First-principles data

transition-state theory on r2SCAN+rVV10 gives an adsorbed Ta monomer on Au(111) stretched biaxially by 1.5% (remark: not checked against measurements; the adatom is metastable, as it's lower once it enters or rearranges the surface; the prefactor is assumed, and may be tenfold off) an exchange rate per path with a surface atom at 25 °C of 5e+10 s⁻¹ and an exchange rate per path with a surface atom at 100 °C of 1.6e+11 s⁻¹.
transition-state theory on PBEsol predicts that a single Ni adatom on Mo(100) (remark: the same calculation in r2SCAN+rVV10 missed its lab check on barriers; probably depends on the cell's size; the prefactor is assumed, and may be tenfold off) has an exchange rate per path with a surface atom at 25 °C of 2.4e-06 s⁻¹, an exchange rate per path with a surface atom at 100 °C of 0.011 s⁻¹, an exchange rate per path with a surface atom at 250 °C of 160 s⁻¹ and an exchange rate per path with a surface atom at 400 °C of 32000 s⁻¹.
transition-state theory on r2SCAN+rVV10 gives a single Cu adatom on Ta(110) with Si in a quarter of its top layer (remark: not checked against measurements; probably depends on the cell's size; the added element's arrangement is assumed; the prefactor is assumed, and may be tenfold off) an exchange rate per path with a surface atom at 25 °C of 170 s⁻¹, an exchange rate per path with a surface atom at 100 °C of 21000 s⁻¹, an exchange rate per path with a surface atom at 250 °C of 4.9e+06 s⁻¹ and an exchange rate per path with a surface atom at 400 °C of 1e+08 s⁻¹.
transition-state theory on PBEsol gives a single Nb adatom on Al(100) (remark: the same calculation in r2SCAN+rVV10 missed its lab check on barriers; the adatom is metastable, as it's lower once it enters or rearranges the surface; functionals disagree on its spin; the prefactor is assumed, and may be tenfold off) an exchange rate per path with a surface atom at 25 °C of 2.6e+10 s⁻¹, an exchange rate per path with a surface atom at 100 °C of 9.7e+10 s⁻¹ and an exchange rate per path with a surface atom at 250 °C of 4.8e+11 s⁻¹.
transition-state theory on RPBE with PBEsol's prefactor predicts that an adsorbed Co monomer on a pseudomorphic Ru double layer on Cu(111) (remark: not checked against measurements; the adatom is partly embedded, or the surface buckles under it; probably depends on the cell's size; the added element's arrangement is assumed; the prefactor is assumed, and may be tenfold off) has an exchange rate per path with a surface atom at 25 °C of 8.1e-12 s⁻¹, an exchange rate per path with a surface atom at 100 °C of 4.5e-07 s⁻¹, an exchange rate per path with a surface atom at 250 °C of 0.11 s⁻¹ and an exchange rate per path with a surface atom at 400 °C of 110 s⁻¹.
transition-state theory on PBEsol gives an adsorbed Ru monomer on Pt(111) stretched biaxially by 3% (remark: not checked against measurements; the prefactor is assumed, and may be tenfold off) an exchange rate per path with a surface atom at 25 °C of 23 s⁻¹, an exchange rate per path with a surface atom at 100 °C of 4200 s⁻¹, an exchange rate per path with a surface atom at 250 °C of 1.6e+06 s⁻¹ and an exchange rate per path with a surface atom at 400 °C of 4.5e+07 s⁻¹.
transition-state theory on PBEsol with r2SCAN+rVV10's prefactor predicts that a single Si adatom on Nb(100) (remark: the same calculation in r2SCAN+rVV10 missed its lab check on barriers; the prefactor is assumed, and may be tenfold off) has an exchange rate per path with a surface atom at 25 °C of 2.7e-19 s⁻¹, an exchange rate per path with a surface atom at 100 °C of 5.8e-13 s⁻¹, an exchange rate per path with a surface atom at 250 °C of 9.4e-06 s⁻¹ and an exchange rate per path with a surface atom at 400 °C of 0.093 s⁻¹.
transition-state theory on PBEsol with r2SCAN+rVV10's prefactor gives a single Hf adatom on Rh(100) (remark: the same calculation in r2SCAN+rVV10 missed its lab check on barriers; the prefactor is assumed, and may be tenfold off) an exchange rate per path with a surface atom at 25 °C of 5.5e-15 s⁻¹, an exchange rate per path with a surface atom at 100 °C of 1.2e-09 s⁻¹, an exchange rate per path with a surface atom at 250 °C of 0.0014 s⁻¹ and an exchange rate per path with a surface atom at 400 °C of 3.2 s⁻¹.
transition-state theory on r2SCAN+rVV10 with RPBE's prefactor gives an isolated Co adatom on Co(0001) with 0.25 ML of Sb substituted into the surface layer (remark: not checked against measurements; the adatom is metastable, as it's lower once it enters or rearranges the surface; the program warned about an electronic state; the added element's arrangement is assumed; the prefactor is assumed, and may be tenfold off) an exchange rate per path with a surface atom at 25 °C of 0.011 s⁻¹, an exchange rate per path with a surface atom at 100 °C of 8.3 s⁻¹, an exchange rate per path with a surface atom at 250 °C of 16000 s⁻¹ and an exchange rate per path with a surface atom at 400 °C of 1e+06 s⁻¹.
transition-state theory on PBEsol gives a Ta adatom on Pd(100) (remark: the same calculation in r2SCAN+rVV10 missed its lab check on barriers; the adatom is metastable, as it's lower once it enters or rearranges the surface; the prefactor is assumed, and may be tenfold off) an exchange rate per path with a surface atom at 25 °C of 1.5e+08 s⁻¹, an exchange rate per path with a surface atom at 100 °C of 1.1e+09 s⁻¹, an exchange rate per path with a surface atom at 250 °C of 1.1e+10 s⁻¹ and an exchange rate per path with a surface atom at 400 °C of 3.8e+10 s⁻¹.
transition-state theory on r2SCAN+rVV10 predicts that a single Fe adatom on Ag(100) (remark: this method missed its lab check on barriers; the prefactor is assumed, and may be tenfold off) has an exchange rate per path with a surface atom at 25 °C of 140000 s⁻¹, an exchange rate per path with a surface atom at 100 °C of 4.4e+06 s⁻¹, an exchange rate per path with a surface atom at 250 °C of 2.3e+08 s⁻¹ and an exchange rate per path with a surface atom at 400 °C of 2e+09 s⁻¹.